bare (10-10) surface of GaN, ordered monolayer of the thiol C8H18S (R-SH → RS* + H*, R = octyl, H* on a surface anion), 2.43 molecules per nm², 2 per cell; BEEF-vdW on rev-vdW-DF2 geometries (remark: not checked against measurements); SAM formation energy per molecule vs the unfunctionalized surface and gas-phase precursor (negative if exothermic): -2.99 eV
wz-AlN:Ca,Si with 16.7% Ca and 16.7% Si as percentages of all cation sites, (0001) film at +2% biaxial strain, one quasi-random Al32Ca8Si8N48 cell; r²SCAN+rVV10; effective number of nearest neighbors of N: 3.3; d_mean(N), bond length: 1.884 Å
C2H8NO(1+) (solvent: water), singlet, protonated at alcohol O and amine N; ligand, in any protonation state: ethanolamine; ωB97M-V/SMD//B3LYP-D4 with 12 explicit outer waters; mean IAO-derived total charge carried by the outer-shell waters: 0.12 e
non-crystalline In-Zn oxide of metal composition In:Zn = 2:1, In atom (bonded to 6 O at 2.14 to 2.39 Å), defect-free, quenched sample 2; r²SCAN with semicore states (remark: such values missed their lab check, which had only other elements; a learned potential made the glass); ¹¹⁵In quadrupole coupling C_Q (eQV_zz/h): 234 MHz
polar o-phase (Pca21) HfO2 (111) film with 5 layers of metal ions and vacuum on both sides, polar axis c, with 3 HCl taken up on each face per 45 Å² cell; r²SCAN+rVV10 (remark: not checked against measurements); mean bond length of Cl bound to 1 cation (at the polarization's positive face): 2.53 Å; mean Bader charge of Cl bound to 1 cation (at the polarization's positive face): -0.69 e; mean d(M–Cl_3c) at the P⁺ surface: 2.69 Å; mean QTAIM charge of Cl with 3 nearest-neighbour cations at the polarisation's positive face: -0.66 e; mean d(M–O_3c) at the P⁺ surface: 2.08 Å; mean QTAIM charge of O with 3 nearest-neighbour cations at the polarisation's positive face: -1.30 e
α-Al2O3(0001) following HF adsorption on the bare surface to θ = 5.1 nm⁻², 1.37 nm² cell; r²SCAN+rVV10 (remark: a rebuilt layer, which a real surface needn't reach); shift of the vacuum level from the unmodified surface, relative to the potential deep in the slab: 1.79 eV
TiAl (titanium aluminide) (#123), free-standing (111) slab, 0.69 nm thick,, indices of the four-atom cell, 3 atomic layers; r2SCAN (remark: not checked against measurements; magnetic here, unlike the bulk, perhaps spuriously); formation energy per atom relative to the parent bulk crystal at 0 K: 0.498 eV atom⁻¹; (E − E_bulk)/A at 0 K (A the nominal surface area): 1.72 J/m^2
a free-standing (100) film of 6 cation layers cut from monoclinic (P21/c) Hf0.5Zr0.5O2, Hf and Zr in alternate planes, with 1 HF taken up on each face per 27 Å² cell; one-shot HSE06 on r²SCAN+rVV10 orbitals and geometries (remark: this method missed its lab check; sensitive to the arrangement of H; the k-mesh can miss a band edge); ionization energy from the bulk VBM averaged over both surfaces: 9.02 eV
zinc blende aluminum arsenide, H interstitial (H_i), charge +1, atom: As with 1 H at 1.54 Å and 3 Al at 2.48 Å, 1.5 Å from the defect; HSE06 ΔSCF on r²SCAN geometries (remark: such values missed their lab check); As 3d XPS chemical shift relative to the defect-free host: 1.26 eV
wurtzite-type CoO(0001) surface with a bridging OH coverage of 5.7 nm⁻² (model of the native oxide of Co), bis(cyclopentadienyl)ruthenium adsorbed, 1.40 nm² cell; HSE06-D3(BJ)//r²SCAN+rVV10 (remark: not checked against measurements); E_ads of the molecule (negative = bound): -0.77 eV
clean Mo(110), benzotriazole adsorbed, 1.12 nm² cell; r²SCAN+rVV10; adsorption-induced dipole moment per cell, positive if its positive end points away from the surface: 0.55 e Å; ΔΦ: -0.93 eV; shift in the adsorption energy due to zero-point vibrations: -0.13 eV; entropy change upon adsorption within the harmonic approximation, T = 250 °C, p = 1 bar: -218 J/(mol K)
Y/Nb co-substituted HfO2 (monoclinic, P21/c) with cation fractions of 6.25% and 6.25%, respectively, clamped to the polar phase's (001) plane at 0% biaxial strain, in its own lowest orientation, one quasi-random Hf28Y2Nb2O64 cell; PBEsol (remark: not checked against measurements); ε_r^S (static, mean): 19.2; static ε_zz at fixed strain, z along the film normal, the long axis along z and the twofold axis normal to z: 15.9; orientationally averaged ε_∞: 5.07; smallest principal static relative permittivity, strain-clamped: 15.5; ε_2^S (static, ε_1^S ≤ ε_2^S ≤ ε_3^S, principal values): 20.7; largest eigenvalue of the static dielectric tensor at fixed strain: 21.5
reaction Ir(acac)(CO)2(g) + 19/4 O2(g) → Ir(s) + 3 CO2(g) + 4 CO(g) + 7/2 H2O(g), acac: acetylacetonate; optB88-vdW//rev-vdW-DF2 (remark: this method missed its lab check, putting depositions too far uphill); electronic reaction energy ΔE_r: -15.83 eV; thermodynamic driving force as ΔG of reaction at 200 °C, each gas at 1 bar: -19.28 eV; thermodynamic driving force as ΔG of reaction at 300 °C, each gas at 1 bar: -19.96 eV; thermodynamic driving force as ΔG of reaction at 400 °C, each gas at 1 bar: -20.64 eV
Cl atom loss from gaseous ZrCl2(OH) to form ZrCl(OH); CCSD(T)//ωB97X-D3(BJ) (remark: not checked against measurements; a ground state's spin is unsure); energy required to break the bond at T = 0 K: 5.38 eV
SiO2/Si0.75Ge0.25(001) strained to Si, interstitial H (charge +1; 4.5 Å into the amorphous SiO2 from the interface; nearest its centre are H at 0.0 Å, O at 1.0 Å and Si at 2.3 Å) in a stack; PBEsol on HSE06 geometries (remark: atoms' shifts narrowly missed their lab check; one small model of the interface; the alloy is an ordered stand-in); defect-induced initial-state O 1s core-level shift for one atom 1.0 Å from the defect center: 3.76 eV; defect-induced ΔE_B(Si 2p) (initial state, averaged over 2 atoms 2.3 Å from the defect center): 1.65 eV; defect-induced initial-state O 1s core-level shift for one atom 2.4 Å from the defect center: 1.26 eV; defect-induced initial-state O 1s core-level shift for one atom 2.7 Å from the defect center: 1.23 eV; change in O 1s binding energy on introducing the defect (initial-state model, single atom, lower in value of 2 kinds of site 2.8 Å from the defect centre): 0.66 eV; change in O 1s binding energy on introducing the defect (initial-state model, single atom, higher in value of 2 kinds of site 2.8 Å from the defect centre): 0.83 eV
pristine Ge(100) with tilted dimers in a p(2×2) arrangement, SiHCl3 adsorbed, 1.28 nm² cell; optB88-vdW//r²SCAN+rVV10 (remark: not checked against measurements); E_ads of the molecule (negative = bound): -0.52 eV